gaseous Ru(NMe2)3, name: tris(dimethylamido)ruthenium by ωB97M-V//ωB97X-D3(BJ) → change in the anion's energy on relaxing from the neutral's geometry -0.07 eV
Ni diffusion in the Σ9 symmetric tilt grain boundary of fcc Ag with (221) boundary plane and [1-10] tilt axis by DFT-r2SCAN (remark: this method missed its lab check) → migration barrier of the Ni interstitial or interstitialcy (along [1-10]) 0.53 eV, migration barrier of the Ni interstitial or interstitialcy (along [11-4]) 0.93 eV
amorphous HfO2 with 6.7 OH/nm², inhibitor layer of trimethylamine (bound by NMe3 → NMe3*), 1.19 nm² periodic slab model by ωB97M-V//r²SCAN+rVV10 (remark: r2SCAN+rVV10 missed its lab check on layers' densities and losses; one more molecule would fit; one patch of a glass that a learned potential made; this layer may not form) → reaction energy per added molecule (from 0.8 to 1.7 per nm²) -0.81 eV, reaction energy per added molecule (from 1.7 to 2.5 per nm²) -0.56 eV
NiSi2 in Fm-3m, no. 225, freestanding 1.26 nm thick membrane with (100) surface orientation, made, thickness 9 atomic layers, two Si-terminated surfaces, T = 300 K, I ∥ [011] by DFT-r2SCAN (remark: not checked against measurements) → ballistic conductance per width (Fermi level shifted by -0.2 eV) 11.1 G₀/nm, ballistic conductance per width (Fermi level shifted by -0.1 eV) 10.8 G₀/nm, ballistic conductance per width (Fermi level shifted by +0.1 eV) 11.7 G₀/nm, ballistic conductance per width (Fermi level shifted by +0.2 eV) 11.3 G₀/nm
Si, aluminum–aluminum defect pair (Al_Si–Al_Si), charge -1, spin 1/2, about D3d symmetry, nucleus: Al with 3 Si at 2.40 to 2.41 Å and 1 Al at 2.64 Å, part of the defect and with the most spin, mean of 2 alike by DFT-HSE06 (remark: the isotropic part lacks core polarization) → isotropic ²⁷Al hyperfine coupling a 40.9 MHz, axial ²⁷Al hyperfine coupling b (A∥ = a + 2b) 33.4 MHz
an O vacancy holding two H in amorphous In-Ga-Zn oxide (In:Ga:Zn = 5:1:3), mean over sites by DFT-HSE06 (remark: a learned potential made the glass; not checked against measurements; the RPA puts such levels lower in energy) → transition level below conduction band (+2/0) -0.95 eV, transition level below conduction band (+2/0, after any downhill hop at each charge) -0.81 eV
amorphous Ta2O5 with 4.7 OH/nm², H2O adsorbed on a full inhibitor layer of butylphosphonic acid (bound by BuPO3H2 + OH* → PC4H10O3* + H2O; 4.7 per nm²), A = 1.27 nm², P = 10 Pa by transition-state theory on optB88-vdW//r²SCAN+rVV10 (remark: r2SCAN+rVV10 missed its lab check on layers' densities and losses; one patch of a glass that a learned potential made; the reference surface relaxed to a lower form; the slab has a lower form) → log10 of the equilibrium fractional coverage by the intact molecule, ignoring reactions (250 °C) -5.9
decomposition of surface-bound CH3CH(CH3)OH to surface-bound CH3CH(CH3)O and H on Rh(111) with 9.9 coadsorbed CO per nm², periodic surface cell of 1.01 square nanometres by harmonic transition-state theory on optB88-vdW//rev-vdW-DF2 (remark: the same calculation in rev-vdW-DF2 missed its lab check on clean surfaces' barriers; may be too fast, as any rise to the separated fragments isn't counted) → log10 of the forward rate constant in s⁻¹ (200 °C) -1.3, log10 of the forward rate constant in s⁻¹ (300 °C) 1.2, log10 of the forward rate constant in s⁻¹ (400 °C) 2.9, log10 of the reaction probability per collision from the gas (300 °C, if the layer doesn't block it) -9.5
α-cristobalite SiO2(101) surface with a single-silanol density of 4.9 nm⁻², reaction O-SiMe3* + Hf(NEtMe)4 → O-Hf(NEtMe)3* + SiMe3(NEtMe) (inhibitor's displacement; following O-H* + SiMe3(NMe2) → O-SiMe3* + HNMe2; the grafted Si is bonded to one O of the surface), 1.63 nm² simulation cell by RPBE//r²SCAN+rVV10 (remark: not checked against measurements) → adsorption energy before reaction (negative if bound) 0.75 eV, reaction energy (from the separated reactants to the separated products, at the best site found) -0.01 eV
a free-standing (111) film of 5 cation layers cut from polar orthorhombic (Pca21) Hf0.5Zr0.5O2, polar axis c, Hf and Zr in alternate planes, in-plane lattice relaxed, with areas as cut, bare by one-shot HSE06 on r²SCAN+rVV10 orbitals and geometries (remark: this method missed its lab check; the k-mesh can miss a band edge) → ionisation energy (from the bulk band edge, polarization's positive face) 6.98 eV, ionisation energy (from the bulk band edge, polarization's negative face) 9.08 eV
perovskite SrTiO3, (110) film at 0% biaxial strain, space group R3c, pseudocubic axes a ≤ b, single domain at 0 K and fixed strain by DFT-PBEsol (remark: the same calculation in r2SCAN+rVV10 missed its lab check; a very soft mode makes the permittivity uncertain normal to the film; functionals disagree over twofold along one direction; functionals disagree on how polar it is; the cell is polar, so this may be a frozen ferroelectric's response; its symmetry isn't settled; omits the quantum motion that keeps real SrTiO3 non-polar) → mean static permittivity 300, static permittivity normal to the film 227, static permittivity along a 266, static permittivity along b 274, static permittivity along c 360
Al3Sc in Pm-3m, free-standing 1.88 nm thick (110) film, 13 atomic layers, both faces Al-terminated, 300 K, current along [1-10] by RPBE on rescaled r²SCAN geometries (remark: not checked against measurements) → ballistic conductance per width 10.6 G₀/nm, ballistic conductance per cross-sectional area 0.430 ×10¹⁵ S/m², ratio to the bulk's ballistic conductance per area 0.766, ratio to the bulk's conductivity (at the same constant relaxation time) 0.456
gaseous Mn(MeCp)(CO)3, name: tricarbonyl(methylcyclopentadienyl)manganese by PBE0-D3(BJ)//ωB97X-D3(BJ) (remark: not checked against measurements; the double hybrid and the other functionals disagree; a structure keeps a stray imaginary mode; the ion is at best metastable) → anion vertical detachment energy 1.15 eV
InGaZnO4 (amorphous, quench rate = 3 K/ps), O atom (neighbours In at 2.09 Å (which has 4 O), In at 2.16 Å (6 O), In at 2.17 Å (6 O), In at 2.39 Å (6 O)), pristine, quenched model 3, 1 eV broadening, energies calibrated against the measured ZnO peak by LAK with a full core hole on r²SCAN geometries (remark: such values missed their lab check; a learned potential made the glass) → onset of the O K-edge absorption (where the cross-section reaches 0.25 Mb) 531.58 eV, centroid of the O K-edge absorption (over 528 to 548 eV) 538.34 eV, peak energy of the O K-edge absorption (1st of 3 peaks) 533.4 eV, peak energy of the O K-edge absorption (2nd of 3 peaks) 537.6 eV, peak energy of the O K-edge absorption (3rd of 3 peaks) 544.9 eV
brookite TiO2 with 3 Ti replaced by Sn in a cell of 8 formula units, one SQS supercell, lattice and ions fully relaxed by DFT (LDA) (remark: the same calculation in r2SCAN+rVV10 missed its lab check; these methods wrongly put other TiO2 phases below rutile; the brookite cell's phonons weren't tested) → energy relative to the rutile phase 37.1 meV per formula unit
TiTaN2 in I4_1/amd, no. 141, vacancy-mediated ruthenium diffusion, ordered alloy, substitutional on the N site, paired with a N vacancy by optB86b-vdW on r²SCAN geometries (remark: the same calculation in r2SCAN missed its lab check) → activation energy of diffusion at a fixed vacancy concentration 1.54 eV
O vacancy near the amorphous Al2O3/amorphous InGaZnO4 interface, 2.0 Å into the a-Al2O3 from interface 1 by DFT-HSE06 (remark: one site in one model; one charge is only metastable; a lower structure may be missing; this method missed its lab check) → transition level above valence band of amorphous InGaZnO4 (+2/+1) 3.46 eV, transition level above valence band of amorphous InGaZnO4 (+2/0) 2.92 eV
substitutional B at the Rh site 4.3 Å below the Al/Rh-terminated RhAl(110) surface by BEEF-vdW on rescaled rev-vdW-DF2 geometries (remark: the same calculation in rev-vdW-DF2 missed its lab check on pure metals) → substitution energy (B taken from gaseous BH3 minus 3/2 H2, Rh returned to solid Rh) 3.70 eV
bilayer-stepped 4H-SiC(000-1), otherwise H-saturated, reaction C2H2(g) → C2H2* (addition to dangling bonds; one C atom bonds to each site) at two neighbouring atoms of a step's edge (bare Si and bare Si), 2.62 nm² simulation cell by transition-state theory on HSE06-D3(BJ)//r²SCAN+rVV10 (remark: r2SCAN+rVV10 missed its lab check on barriers; a spin crossing wasn't calculated; a structure isn't fully relaxed; its electronic state is in doubt) → log10 of the rate of crossing the barrier in s⁻¹ (from the gas at 1 Torr, per free site, 1100 °C) 4.6, log10 of the rate of crossing the barrier in s⁻¹ (from the gas at 1 Torr, per free site, 1350 °C) 4.6, log10 of the rate of crossing the barrier in s⁻¹ (from the gas at 1 Torr, per free site, 1600 °C) 4.6
migration of the cyclo[C(CHCH3)CHCHCHCH] ligand from Ir(cyclo[C(CHCH3)CHCHCHCH])(cod)* onto the Ir(111) surface, leaving Ir(cod)*, cod: 1,5-cyclooctadiene by rev-vdW-DF2 (remark: this method missed its lab check) → activation barrier from the adsorbed reactant 0.37 eV
wurtzite BeO in P63mc, B on Be's site, with the pure elements as reservoirs by rev-vdW-DF2 with HSE06 band edges (remark: not checked against measurements) → formation energy with Fermi level in mid gap 2.42 eV, most stable charge with Fermi level in mid gap 1 e
isolated neutral Ge–Re atom pair, lowest electronic state found, positive when Re carries the partial positive charge by scalar-relativistic r²SCAN → dipole moment (0.8 Å apart) 0.73 D, dipole moment (0.9 Å apart) 0.63 D, dipole moment (1 Å apart) 0.53 D, dipole moment (1.1 Å apart) 0.47 D, dipole moment (1.2 Å apart) 0.51 D, dipole moment (1.3 Å apart) -0.69 D
gaseous GeFI2, name: fluorodiiodogermyl radical by ωB97M-V//ωB97X-D3(BJ) → change in the cation's energy on relaxing from the neutral's geometry -0.93 eV, change in the anion's energy on relaxing from the neutral's geometry -0.81 eV
clean Ru(0001) surface, reaction AlMe2(OiPr) → AlMe(OiPr)* + Me* (AlMe2(OiPr) = isopropoxodimethylaluminium), A = 1.01 nm², P = 10 Pa by transition-state theory on r²SCAN+rVV10 (remark: this method missed its lab check on sticking probabilities; an upper limit; no saddle was found) → log10 of the net rate per site in s⁻¹, ignoring competing reactions (150 °C) 4.4, log10 of the net rate per site in s⁻¹, ignoring competing reactions (250 °C) 4.3, log10 of the net rate per site in s⁻¹, ignoring competing reactions (350 °C) 4.3, log10 of the net rate per site in s⁻¹, ignoring competing reactions (450 °C) 4.3
non-crystalline In–Ga–Zn oxide with [In]:[Ga]:[Zn] = 3:1:2, Zn atom (bonded to 4 O; 3.63 Å from the defect) at interstitial H (charge +1; as a hydroxyl; nearest metals Zn at 2.4 Å, In at 2.5 Å, Ga at 2.6 Å, Ga at 2.9 Å and In at 2.9 Å) by DFT-r2SCAN (remark: not checked against measurements; a learned potential made the glass; includes a lasting rearrangement of the glass; without the cell's charged background, about 0.2 eV higher per unit of positive charge; with the core hole its sign may differ) → initial-state Zn 1s binding-energy shift (relative to its element's mean in the defect-free film) 0.26 eV, initial-state Zn 1s binding-energy shift (relative to the same atom without the defect) 0.07 eV
hydroxylated β-Ga2O3(010), with 5.8 terminal OH and 5.8 bridging OH per nm², reaction O-H* + SnCl4 → O-SnCl3* + HCl (first ligand exchange), 1.37 nm² cell by r²SCAN+rVV10 (remark: not checked against measurements) → adsorption energy before reaction (negative if bound) -1.90 eV, reaction energy (from the separated reactants to the separated products) -0.46 eV, reaction energy (from the separated reactants to the separated products, at the best site found) -1.30 eV, reaction energy (from the separated reactants to the adsorbed products, before desorption) -0.68 eV, desorption energy of the gaseous product 0.22 eV
the gas-phase dissociation MoO2Me⁺ → Mo(O)Me⁺ + O by ωB97M-V//ωB97X-D3(BJ) (remark: not checked against measurements) → dissociation energy at 0 K 5.24 eV
GaN, oxygen dopant on a nitrogen site, charge +1, C3v symmetry, local vibrational mode: the 2nd highest of 2, in a phonon gap by DFT-r2SCAN (remark: its lab check passed, but had no case like this) → isotope shift of the harmonic wavenumber (¹⁸O in place of ¹⁶O at the defect's O) -20.9 cm-1
clean Cu(111) surface, Cl atom (bonded to Mo, and to 2 Cu of the surface) of intact adsorbed MoO2Cl2, surface coverage 1.14 nm⁻² by r²SCAN ΔSCF on r²SCAN+rVV10 geometries (remark: its lab check passed, but had no case like this; partly dissociated, with a bond stretched by over 18%; at best metastable, as a reacted form is lower) → core-level Cl 2p3/2 binding energy (from the Fermi level, calibrated to one measured line) 198.18 eV
gaseous (tert-butylimido)tris(dimethylamido)tantalum (Ta(NtBu)(NMe2)3), C atom (bonded to 3 H and N; one of 6 alike), free gas-phase molecule by RPBE ΔSCF on r²SCAN+rVV10 geometries (remark: its lab check passed, but lacked some of these elements) → core-level C 1s binding energy (from the vacuum level, calibrated to one measured line) 290.71 eV, core-level C 1s binding-energy shift (relative to C bonded to 4 H in gaseous CH4) -0.13 eV
step in which adsorbed CHCHCHCHCH and adsorbed O react to give adsorbed CHCHCCHCH and adsorbed OH on Mo(110) by RPBE//rev-vdW-DF2 (remark: not checked against measurements) → reaction energy (each species adsorbed separately) 0.73 eV
beta-Si3N4 in P63/m, Gd on Si's site by DFT-r2SCAN → Bader charge of the Gd atom (defect charge 0) 2.00 e, Bader charge of the Gd atom (defect charge -1) 1.94 e